Computed values

When trigonal Mg2Y3Sn (space group P-3m1) (+1.2% equibiaxial strain in (0001)) is calculated with HSE06, the average DOS within approximately ±0.2 eV of the Fermi level is 0.452 states/eV per atom.

We ran LDA on Cs2NbCl4I2 (space group I4/mmm) and found that its E_f is -1.7 eV atom⁻¹.

We ran PBEsol on ZrPdNi2Si4 (space group Pm) and found that its average volume per atom is 14 Å³/atom.

When monoclinic Fe2Pd2Ni3 (space group C2/m) is calculated with v2-sregTM, the calculated band gap is 0.0 eV.

Experiment gives Ga0.6In0.4P (alloy, F-43m) a band gap of 1.85 eV (approximate, 30-35 nm film made by In ion implantation into GaP(111) and annealing). When In2Ga3P5 (space group Imm2) (-1.6% biaxial strain in the (100) plane) is calculated with DD-RSH-CAM, the calculated lowest direct bandgap is 2.038 eV.

We ran HSEsol on tetragonal CuAl8 (space group I4/mmm) (+1% equibiaxial strain in (001)) and found that its average volume per atom is 16 Å³/atom.

In the lab, SiO2 (amorphous) shows an electron mass of 0.5 m_e (film, tunnelling effective mass, thermally grown thin oxide, Fowler-Nordheim tunnelling). When hexagonal silica (SiO2) (space group P6_322) (ε_[0001] = -1.6%, uniaxial) is calculated with r2SCAN+D4, the average electron effective mass is 0.57 m_e.

When trigonal Hf3NbC2Si2 (space group P3m1) (ε_[1-100] = +3%, uniaxial) is calculated with PET-OMat-S (machine-learned potential), the total energy per atom referenced to zero strain is 8.659 meV atom⁻¹ and the uniaxial normal stress (compression negative) is 5.966 GPa.